Computed values

| crystal | space group | functional | result |
|---|---|---|---|
| C7H9FN2O2 | P-1 | r2SCAN+rVV10 | electrons per atom (filled shells, N 2p) 3.7; band centre from the valence band top (filled shells, N 2p) -4.90 eV; electrons per atom (filled shells, F 2p) 5.2; band centre from the valence band top (filled shells, F 2p) -5.91 eV |
| Na2PbZnF8 | Cmmm | r2SCAN | distance to the next valence band 0.36 eV |
| CaSc5In6 | Immm | r2SCAN | states at the Fermi level 0.53 per eV per atom |
| TiPdZn | P63/mmc | r2SCAN | absorption of a small sphere in water (400 to 700 nm) 17 μm²/μm³; absorption of a small sphere in water (700 to 1350 nm) 4.2 μm²/μm³ |
| CaGa2 | P63/mmc | r2SCAN | shear modulus 48.2 GPa; Young's modulus 112 GPa; Poisson ratio 0.16; density 4.73 g/cm³; hydrostatic bulk modulus 53.3 GPa; universal anisotropy index 0.50 |
| NaCoVSe3 | P21/m | r2SCAN + spin-orbit coupling | magnetic anisotropy constant 1.32 MJ/m³; magnetic anisotropy energy 0.50 meV per magnetic atom; spin magnetisation 0.07 T |
| BaCd2 | Imma | r2SCAN | elastic constant (C44) 4.6 GPa; elastic constant (C55) 7.4 GPa; elastic constant (C66) 3.5 GPa |
| K3HoSi3O9 | Pmn21 | r2SCAN | mean electron mass 0.63 m_e |
| AuBiAs2 | C2/m | r2SCAN | quadrupole coupling size (As) 53.9 MHz; highest NQR line (As) 30.6 MHz |
| sodium octafluoroprotactinate(V) | I4/mmm | r2SCAN | mean Bader basin volume (Na) 8.1 Å³; mean Bader basin volume (Pa) 14.7 Å³; mean Bader basin volume (F) 14.9 Å³ |
| Sc4MgIr5 | P4/mmm | r2SCAN | electrons per atom (filled shells, Sc 3d) 1.9; band centre from the Fermi level (filled shells, Sc 3d) -2.69 eV; electrons per atom (filled shells, Ir 5d) 8.2; band centre from the Fermi level (filled shells, Ir 5d) -2.70 eV |
| NaAg2AlF6 | R-3 | r2SCAN | volume 12.4 Å³/atom |
| BaAu2SnGe | P4/nmm | r2SCAN | electrons per atom (filled shells, Sn 5p) 3.2; band centre from the Fermi level (filled shells, Sn 5p) -2.70 eV; electrons per atom (filled shells, Ge 4s) 1.7; band centre from the Fermi level (filled shells, Ge 4s) -8.21 eV; electrons per atom (filled shells, Ge 4p) 3.1; band centre from the Fermi level (filled shells, Ge 4p) -2.95 eV |
| K2CaYbBi2 | P-4m2 | r2SCAN+rVV10 | gap slope with pressure 74.1 meV/GPa; calculated gap slope with log volume -1.41 eV; calculated least direct gap slope with log volume -1.52 eV; hydrostatic bulk modulus 19.0 GPa |
| MgSnVF6 | P-31c | r2SCAN+U | electron mass (in the ab plane) 0.90 m_e; electron mass (along c) 0.85 m_e |
| Li4Sr3P4 | Immm | r2SCAN | energy above hull 0.0 meV/atom; cohesive energy 3.38 eV/atom; density 3.13 g/cm³ |
| Zr2TiNiPd3As4 | Pm | r2SCAN | field gradient Vzz (Ti) -1.06 ×10²¹ V/m²; field gradient's asymmetry (Ti) 0.58; quadrupole coupling size (Ti) 6.33 MHz; highest NQR line (Ti) 1.31 MHz; field gradient Vzz (Ni) 1.06 ×10²¹ V/m²; field gradient's asymmetry (Ni) 0.27 |
| La2Zn3Ge6 | Cmcm | r2SCAN | mean interband ε2 from 800 to 2500 nm 22 |
| KNaIn2Br8 | I-4m2 | r2SCAN+rVV10 shifted to the HSE06 gap | refractive index at long wavelengths 1.74; electronic permittivity 3.04; refractive index at 589 nm 1.79; birefringence at long wavelengths 0.089; birefringence at 589 nm 0.105; Abbe number 23 |
| ScPdZn11 | C2/m | r2SCAN | reflectance (450 nm) 59 %; reflectance (550 nm) 56 %; reflectance (633 nm) 62 %; reflectance (650 nm) 63 % |
| Ba4Ga3Sn | Pmm2 | r2SCAN | states at the Fermi level 0.61 per eV per atom |
| AgTi3Te6 | R-3 | r2SCAN+rVV10 | states at Fermi level with spin-orbit coupling 0.49 per eV per atom |
| Th2B2C3 | Pnnm | r2SCAN | interband ε2 (0.5 eV) 30; interband ε2 (0.75 eV) 30; interband ε2 (1 eV) 10; interband ε2 (1.25 eV) 7.0; interband ε2 (1.5 eV) 8.4; interband ε2 (2 eV) 10 |
| CaYMg2Au4 | P4/mmm | r2SCAN | resistivity times mean free path along worst axis 10.8 ×10⁻¹⁶ Ω m² |
| alpha-cobalt metavanadate | C2/m | r2SCAN+U | quadrupole coupling size (V) 7.01 MHz; highest NQR line (V) 1.47 MHz |
| Ca2Au4ZnSn3 | P-4m2 | r2SCAN | electrons per atom (filled shells, Sn 5p) 3.4; band centre from the Fermi level (filled shells, Sn 5p) -3.11 eV |
| Mn2CoSi | Pmmm | r2SCAN | unscreened plasma energy of free electrons 3.61 eV; least unscreened plasma energy over polarisations 2.84 eV; lowest plasmon 19.08 eV; sunlight absorbed by an opaque piece 50 %; daylight through a 10 nm film 23 %; width of hyperbolic range 0.00 eV |
| ScPtGaGe | C2/m | r2SCAN | states at the Fermi level per eV per atom of its element (Sc 3d) 0.68; states at the Fermi level per eV per atom of its element (Pt 5d) 0.27; states at the Fermi level per eV per atom of its element (Ga 4s) 0.092; states at the Fermi level per eV per atom of its element (Ga 4p) 0.22; states at the Fermi level per eV per atom of its element (Ge 4s) 0.087; states at the Fermi level per eV per atom of its element (Ge 4p) 0.17 |
| Hf2Cu | C2/m | r2SCAN | interband ε2 (0.5 eV) 56; interband ε2 (0.75 eV) 45; interband ε2 (1 eV) 40; interband ε2 (1.25 eV) 33; interband ε2 (1.5 eV) 33; interband ε2 (2 eV) 22 |
| Au2PtAl | P4mm | r2SCAN | energy of formation -0.44 eV/atom |
| LaMnIrGe2 | I-4m2 | r2SCAN | volume 18.8 Å³/atom |
| Rb2CrSe2 | Ibam | HSE06 | calculated band gap 2.19 eV |